First-principles data

Q: What does r2SCAN+rVV10 give for triclinic Sb<sub>2</sub>Si<sub>3</sub>S<sub>6</sub> (P-1) (remark: the crystal is unstable)?
A: The energy to give off solid S is 1.09 eV per S atom.

Q: What does r2SCAN meta-GGA give for CuHg2AlS4 (I-4) (remark: the crystal is unstable)?
A: The energy to give off solid S is 0.42 eV per S atom.